V_Si near the interface of Si0.75Ge0.25 grown pseudomorphically on Si(001), 3.4 Å into Si from interface 1, 4-fold Si-coordinated site; HSE06 (remark: one site in one model; this method missed its lab check); isotropic 29Si hyperfine parameter at the most spin-polarized atom in charge state +1 -347.1 MHz
C vacancy with 3 N in place of 3 Si beside it near the interface of SiO2 on the polar faces of 4H-SiC, depth 3.8 Å in the 4H-SiC, SiO2 on Si-face (0001), interface 1; HSE06 (remark: one site in one model; this method missed its lab check); isotropic 29Si hyperfine parameter at the most spin-polarized atom in charge state 0 -591.3 MHz
nitrogen dangling bond with two Si back-bond neighbors near the interface between nitrided SiO2 and Si(110), in the silicon, 0.2 Å away from interface 2; HSE06 (remark: one site in one model; the defect moves or rebonds away from this site; this method missed its lab check); isotropic 29Si hyperfine parameter at the most spin-polarized atom in charge state 0 -310.6 MHz
H interstitial near the amorphous Al2O3/amorphous SiO2 interface, 0.3 Å deep in the amorphous SiO2 measured from interface #2, number of bonds: 1 to O for charge +1 e, 1 to Al for charge -1 e; HSE06 (remark: one site in one model; the H stays a proton, with its electrons on the stack's own atoms; this method missed its lab check); isotropic 29Si hyperfine parameter at the most spin-polarized atom in charge state 0 -1227.8 MHz
a Si dangling bond (backed by three O) near the interface of SiO2 on Si0.75Ge0.25(001) strained to Si, 3.6 Å into the amorphous SiO2 from interface 2; HSE06 (remark: one site in one model; this method missed its lab check); isotropic 29Si hyperfine parameter at the most spin-polarized atom in charge state 0 -1169.2 MHz
nitrogen vacancy near the interface of silicon (001) with Si3N4, d = 0.3 Å from interface 1 into a-Si3N4, local coordination 3 × Si; HSE06 (remark: one site in one model; the carrier is trapped on other atoms nearby; the defect moves or rebonds away from this site; this method missed its lab check); isotropic 29Si hyperfine parameter at the most spin-polarized atom in charge state 0 -763.3 MHz
interstitial H near the interfaces of the HfO2/SiO2/Si(001) structure, 0.2 Å on the Si side of interface 1, the top Si(001) face under SiO2, coordinated by 2 Si at charge +1 and by 1 Si at charge -1; HSE06 (remark: one site in one model; this method missed its lab check); isotropic 29Si hyperfine parameter at the most spin-polarized atom in charge state 0 -233.0 MHz